At the r²SCAN+rVV10 level, the etch step (*O)Si(CH3)3 + H2O(g) → *OH + Si(CH3)3(OH)(g) (H2O breaking the last Si-O back bond) on α-cristobalite SiO₂(101) with 2.4 -OSi(CH3)3 nm⁻² and 2.4 OH nm⁻² (surface area of 1.63 nm² per cell) shows an interatomic Si-O distance in the activated complex (bond made by the reaction) of 1.82 Å, an interatomic O-H distance in the activated complex (bond made by the reaction) of 2.05 Å, an O-H separation at the saddle point (bond broken in the reaction) of 0.98 Å, a Si-O separation at the saddle point (bond broken in the reaction) of 2.21 Å and a lower bound on the imaginary frequency of the first-order saddle point of 117 cm^-1. At the r²SCAN+rVV10 level, the etch step (*N)2(*NH)Si(CH3) + H2O(g) → (*N)2Si(CH3)(OH)···*NH2 (H2O adding across the Si-N back bond (to *NH)) on NH₂/NH-terminated β-Si₃N₄(0001) (6.0 NH₂/nm², 6.0 NH/nm²) (simulation cell of 1.50 nm²) shows a Si-O distance at the transition state (a bond that the reaction forms) of 2.06 Å, a N-H distance at the transition state (a bond that the reaction forms) of 1.17 Å, a scissile O–H bond length in the transition structure of 1.27 Å and a lower limit on the imaginary-mode frequency νi at the saddle point of 720 cm^-1. According to r²SCAN+rVV10, the etch step (*Si)SiF3 + H2O(g) → *SiH + SiF3(OH)(g) (H2O breaking the last Si-Si back bond; once the site has reacted with 2 HF) on dimer-reconstructed Si(100)-(2×1) surface with each dimer atom capped by one H (surface area of 1.18 nm² per cell) has an interatomic Si-O distance in the activated complex (bond made by the reaction) of 1.75 Å, an interatomic Si-H distance in the activated complex (bond made by the reaction) of 2.05 Å, an O-H separation at the saddle point (bond broken in the reaction) of 1.08 Å, a Si-Si distance at the transition state, a bond that the reaction breaks of 2.90 Å and a lower bound on the imaginary frequency of the first-order saddle point of 673 cm^-1. According to r²SCAN+rVV10, the reaction SiMe3Cl → SiMe3* + Cl* (SiMe3Cl = chlorotrimethylsilane) on a-HfO₂ with a surface OH coverage of 6.7 per nm² (A = 1.19 nm² per cell) (remark: one patch of a glass that a learned potential made) has a Si–O separation at the saddle point for the bond that forms of 2.01 Å, a Cl–Hf separation at the saddle point for the bond that forms of 3.62 Å, a dTS(Si–Cl) of the bond cleaved in the reaction of 2.27 Å and a lower limit on the imaginary-mode wavenumber at the TS of 54 cm^-1.